Calculations on a nanosheet of ordered InTe0.5Se0.25S0.25 in Pm (2 layers thick) with PBE0+D4 yield a calculated smallest valence-to-conduction band gap at the same k-point of 2.304 eV. Calculations on ordered MgSe0.5S0.5 in P4/mmm with r2SCAN+D3(BJ)-ATM yield a V/N of 18.8 Å3/atom.